Computed values

At the perturbation theory (r2SCAN+U) level, Rb2CuScCl6 (Fm-3m) (temperature: 300, bands: hse06, carriers: electrons, doping: 19) shows a high-frequency dielectric constant used as input to AMSET of 3.4.
According to r2SCAN, Zn2Pt2SnO8 (zinc platinum tin oxide) (P43212, #96) has a bulk modulus B_0 of 128 GPa.
According to AMSET without the carriers' screening of phonons (r2SCAN's bands fitted to HSE06's, with spin-orbit coupling), Zn3TeS2 (Cc, #9) has an AMSET-calculated hole mobility μ_h at 900 K of 5 cm²/(V s), an AMSET-calculated p-type power factor maximized over carrier concentration at 900 K of 7.3 μW/(cm K²), a p-type Seebeck coefficient S (10¹⁹ cm⁻³, 900 K, AMSET) of 466 μV K⁻¹, a ZT_max (p-type, T = 900 K, κ_ph assumed) of 0.48, an AMSET hole mobility along the second-best axis at 900 K of 3 cm²/(V s) and a polar optical phonon scattering rate of holes in the pure crystal at 900 K of 296.7 per ps.
According to AMSET without the carriers' screening of phonons (r2SCAN's bands fitted to HSE06's, with spin-orbit coupling), CdHfN2 (cadmium hafnium nitride) (R-3m, #166) (temperature: 600, bands: hse06, carriers: holes, doping: 19) has an AMSET-calculated hole mobility μ_h at 600 K of 18 cm²/(V s), an AMSET hole mobility along the second-best axis at 600 K of 18 cm²/(V s), a fraction of hole scattering due to polar phonons in the pure crystal at 600 K of 93 %, a polar optical phonon scattering rate of holes in the pure crystal at 600 K of 153.6 per ps, an AMSET carrier mobility at a p-type doping level of 10¹⁹ cm⁻³ and T = 600 K of 17 cm²/(V s) and a σ (p = 10¹⁹ cm⁻³, 600 K, AMSET) of 27 S/cm.
At the phonons alone in PBEsol, at 300 K level, VOs3B8 (vanadium osmium boride) (P63/mmc, #194) shows an electron MFP at 300 K of 14.8 nm.
At the r2SCAN level, a KBa2PbTi2Nb2O12(001) slab (P-4m2, #115) shows a surface energy of 1.02 J m-2.
At the HSE06 with spin-orbit coupling where it matters, averaged at 300 K level, HgZn2Te2I2 (P-4m2, #115) (carriers: both) shows an average effective mass of holes with the HSE06 hybrid functional of 0.57 m₀.
According to r2SCAN, quasi-harmonic to first order, HfTa3O6 (hafnium tantalum oxide) (R-3, #148) has a r²SCAN orientation-averaged coefficient of linear thermal expansion at 300 K of 3.4 10⁻⁶/K, an average linear thermal expansion coefficient from 300 to 1000 K calculated with r2SCAN of 4.3 10⁻⁶/K, a r2SCAN Grüneisen parameter γ at 300 K of 0.68 and an α_V B_T (300 K, r²SCAN) of 1.57 MPa/K.